Computed values

Ni2PdPt in Pmmm, (110) surface plane, 8.7 Å film by LDA -> magnetic moment 0.5 Bohr magnetons per atom
O2Ti in Pnma, (001) surface plane, 4.5 Å film by optB88-vdW -> conduction band minimum below the vacuum level 4.2 eV; vs expt.: O2Ti (phase not stated): electron affinity 3.9 eV
NbMoSe3Te in P3m1, neutral Se vacancy (site 2 of 3), under +0.8% of biaxial strain in the (0001) plane (on the ordered crystal's own axes), 24-atom cell, from the pure elements by LDA (remark: doubtful: it includes the strain energy of another functional's geometry) -> ΔE_f 2.7 eV
PtTe in R-3m, sheet, 2 layers by r2SCAN+rVV10 -> mean NN distance 2.603 angstrom, vertical height h between the lowest and highest atoms 10.76 angstrom, mean interlayer d-spacing 6.770 angstrom
NbGeSb in P4/nmm, Bi substituting for Sb, 1 in 8 by PBEsol -> lattice parameter a 3.704 angstrom, c-axis length 8.207 angstrom, average distance from the dopant site to its 9 nearest neighbors 3.063 angstrom, relative variation of the volume per atom 0.830 %
S2Sc2Se in I-4m2 by LDA -> lattice parameter a 3.775 angstrom, c-axis length 16.00 angstrom, density ρ 3.394 g/cm3, mean NN distance 2.475 angstrom, shortest interatomic contact 2.393 angstrom
Bi3SbS2Te4 in Cm by PET-OMAD-S (machine-learned potential) (remark: doubtful: it includes the strain energy of another functional's geometry) -> heat of formation -0.2 eV/atom
WMoSi4 in C2/m, (100) surface, 3.9 Å film by PBEsol -> surface energy per unit area 2.6 J/m^2
MoN2Ti in P-6m2 by MACE-MPA-0 (machine-learned potential) -> heat of formation -0.9 eV/atom
AlGaIn2N4 in P-42m by LDA (VWN) (remark: doubtful: it includes the strain energy of another functional's geometry) -> alloy formation enthalpy from the P-43m parent compounds AlIn3N4 and AlGa3N4 28.38 meV/atom
CSi3 in Pm, indium substitutional on silicon (site 9 of 9), 1 in 18 by MACE-MPA-0 (machine-learned potential) -> energy of substitution 0.7 eV
HfMo3WZr in R3m, rhenium substitutional on molybdenum, 1 in 12 by PET-OMat-S (machine-learned potential) -> energy of substitution -0.5 eV
Hg2ZnS2Se in P3m1, (11-20) surface, 6.2 Å film by HSE06 -> calculated minimum direct band gap 1.997 eV
Sc2FeCoRh2 in C2/m by PBE -> calculated electronic band gap 0.0 eV
matlockite ClFPb, (100) surface plane, 4.1 Å film by PBEsol -> conduction band minimum below the vacuum level 3.3 eV
Co5Ge2Si3 in P4/mmm by PBEsol -> heat of formation -0.4 eV/atom
γ-TiCu in P4/nmm, (101) surface, 11.1 Å film by PBE -> mean NN distance 2.583 angstrom, slab thickness between the outermost nuclei 10.09 angstrom, shortest interatomic contact 2.491 angstrom
HfO5W in Pm, neutral vacant oxygen site (site 5 of 5), 28-atom cell, from the pure elements by PBEsol -> ΔE_f 3.9 eV
BiSb3SeTe5 in Cm, sheet, 1 layer by PBE+D3(BJ) (remark: doubtful) -> IP 5.0 eV
Ga6S2SeTe3, sheet by PBE (remark: doubtful) -> IP 5.6 eV
HfSe2Te2V in Pm, sheet, 1 layer by PBE+D3(BJ) -> calculated electronic band gap 0.0 eV
defect stannite In2Se4Zn in I-42m, (101) surface plane, 15.7 Å film by HSE06@PBE -> conduction band minimum below the vacuum level 4.7 eV
Al4InSb5 in Cm by B3LYP -> calculated electronic band gap 1.9 eV
InSc2 in P63/mmc, neutral vacant scandium site (11-fold site), 36-atom cell, Sc-rich by PET-OMAD-S (machine-learned potential) -> ΔE_f 1.3 eV